Calculated properties

HSE predicts that the (Ge_Al–Ge_Al) defect complex in sapphire (alumina) has a pairing energy (Ge_Al^{•} + Ge_Al^{•} ⇌ (Ge_Al-Ge_Al)^{••}, energy cost of separating the pair) of -0.42 eV, a pairing energy (Ge_Al′ + Ge_Al^{•} ⇌ (Ge_Al-Ge_Al)^{×}, energy cost of separating the pair) of 0.67 eV and a pairing energy (Ge_Al′ + Ge_Al′ ⇌ (Ge_Al-Ge_Al)′′, energy cost of separating the pair) of -0.24 eV.
HSE gives the point defect Mg_Ga in zincblende gallium arsenide in F-43m (remark: shallow levels aren't counted) an energetically favoured charge state throughout the gap of -1 e.
HSE gives a randomly mixed alloy of Zn(Ta0.25Sb0.75)2O6 in P4_2/mnm a calculated band gap E_g of 3.4 eV.
HSE gives the point defect Dy_Rb in B3O8Rb2Sb in P2_1/c (reduced coordinates (0.21, 0.1, 0.42), position 4e) (remark: further charges may be stable; 4f levels left out) a (2+/0) thermodynamic transition level above the valence band edge of 2.94 eV and a (2+/0) thermodynamic transition level below the conduction band edge of 2.73 eV.
HSE predicts that a (14-50)-oriented La3O6Rh surface in R-3 (LaO2 termination above LaRhO2, from the bulk band edges) has a CBM depth below vacuum of 1.2 eV.
r²SCAN predicts that the (S_Si–Pt_Si) defect complex in diamond cubic silicon in Fd-3m has a pairing energy (Pt_Si^{×} + S_Si^{••} ⇌ (Pt_Si-S_Si)^{••}, energy cost of separating the pair) of 1.23 eV, a pairing energy (Pt_Si^{×} + S_Si^{•} ⇌ (Pt_Si-S_Si)^{•}, energy cost of separating the pair) of 1.33 eV and a pairing energy (Pt_Si′ + S_Si^{•} ⇌ (Pt_Si-S_Si)^{×}, energy cost of separating the pair) of 1.46 eV.
r²SCAN predicts that a (001)-oriented BiLa4Pt2 surface in Cmcm (La termination above Pt and, on the other side, LaBi termination above La) has an average surface formation energy of 0.74 J/m^2 and a mean direction-averaged surface stress (tensile positive) of 0.2 N/m.
r²SCAN gives a (101)-oriented Al3Zr5 surface in I4/mcm (Zr termination above Al) a specific surface energy of 1.8 J/m^2.
r2SCAN+rVV10 predicts that a (0001)-oriented Cu2Mg2Sb4Sr3 surface in P-3m1 (Mg termination above Sb) has a calculated forbidden gap width at the crystal surface of 0.46 eV.
r2SCAN with HSE06 band edges gives the point defect Dy_Ba in BaGaHSn in P3m1 (remark: 4f levels left out) a (+/0) thermodynamic transition level above the valence band edge of 0.82 eV and a (+/0) thermodynamic transition level below the conduction band edge of 0.00 eV.
r2SCAN+U predicts that the (10-11) surface of SrZnNiF6 in P-31c (ending in F over SrF (out of SrF2) and Zn, from the bulk band edges) has an IP of 7.3 eV.
r²SCAN predicts that a (111)-oriented Heusler GaNbNi2 surface in Fm-3m (half a layer of Ga termination above Ni) has a work function φ of 4.8 eV.
r²SCAN gives a (0001)-oriented ordered Hf0.75Ti0.25N surface in R-3m (half a layer of Hf termination above N, Hf and N) a direction-averaged surface stress (tensile positive) of 1.4 N/m.
HSE gives the (Mn_Ga–In_Ga) defect complex in wurtzite gallium nitride in P6_3mc a pairing energy (In_Ga^{×} + Mn_Ga^{••} ⇌ (In_Ga-Mn_Ga)^{••}, energy cost of separating the pair) of 0.11 eV, a pairing energy (In_Ga^{×} + Mn_Ga^{•} ⇌ (In_Ga-Mn_Ga)^{•}, energy cost of separating the pair) of 0.13 eV, a pairing energy (In_Ga^{×} + Mn_Ga^{×} ⇌ (In_Ga-Mn_Ga)^{×}, energy cost of separating the pair) of 0.13 eV and a pairing energy (In_Ga^{×} + Mn_Ga′ ⇌ (In_Ga-Mn_Ga)′, energy cost of separating the pair) of -0.02 eV.
r²SCAN predicts that a (20-1)-oriented silver vanadium phosphorus oxide surface in C2/m (Ag2O termination above 3 O, from the bulk band edges) has an IP of 6.7 eV.
r2SCAN with HSE06 band edges gives the point defect F_N in Ba3F3N in P2_1/m (in equilibrium with the competing phases the host would decompose into) (remark: further charges may be stable) an E_f(q = +2, E_F = E_VBM) of -2.24 eV.
r2SCAN+rVV10 with HSE06 band edges gives the point defect Sm_Cd in Cd2Se3Zn in Imm2 (remark: 4f levels left out) a (+/0) thermodynamic transition level above the valence band edge of 1.69 eV and a (+/0) thermodynamic transition level below the conduction band edge of 0.02 eV.
HSE predicts that a (11-20)-oriented CuGd3S7Si surface in P6_3 (Gd (out of GdS) termination above Gd, S (out of GdS) and S, from the bulk band edges) has a CBM depth below vacuum of 2.0 eV.
r2SCAN+rVV10 with HSE06 band edges predicts that the point defect Y_Sr in NaCl-type strontium sulfide (optimal growth conditions for forming the defect) (remark: further charges may be stable) has a formation energy (E_F = E_g/2) of -1.07 eV.
HSE gives a (100)-oriented Cu2MgO8P2 surface in P1 (half a layer of Cu termination above O, O and Mg, from the bulk band edges) a CBM depth below vacuum of 4.3 eV.
r²SCAN predicts that a (001)-oriented CrGeV2 surface in P4_2/mmc (half a layer of Cr termination above V2Ge) has a work function φ of 4.0 eV.
r²SCAN gives Mg migration by the vacancy mechanism in Pt in Fm-3m (fcc, on Pt's site, paired with a vacancy of Pt) an energy barrier for three-dimensional migration of 1.17 eV, a max. E_TS over solute jumps of 0.73 eV, an activation energy for diffusion (E_a) of 1.81 eV, an E_form(vacancy) of 0.58 eV and a solute–vacancy pair binding energy (negative = repulsive) of -0.06 eV.
r2SCAN with HSE06 band edges predicts that the point defect Va_K in K2Zn(H2P2O7)2·2H2O in P-1 (remark: further charges may be stable) has a (0/−) thermodynamic transition level above the valence band edge of 2.07 eV and a (0/−) thermodynamic transition level below the conduction band edge of 5.06 eV.
r2SCAN with HSE06 band edges predicts that the point defect Va_Si in PtSbSi in Pbca (optimal growth conditions for forming the defect) has a formation energy (E_F = E_g/2) of 2.42 eV.